Crystal; Theory; Nearest neighbours (Mn–Ge) [Å]
B20 MnGe; r2SCAN; 2.47